DFT results

Sr2CN2ClBr (Cm) by DD-r²SCANH -> theoretical band gap E_g 6.84 eV
Y2Au3Si (R-3m) by DFT-LDA -> formation energy per atom -0.66 eV per atom